First-principles data

[HSEsol] ordered Hf0.5Zr0.5O2 [Pc], P = 1.5 GPa: theoretical E_gap = 5.30 eV
[HSE06@PBE] Sr3O2Se [P-3m1], on the lattice of Sr3O2S: theoretical E_gap = 2.55 eV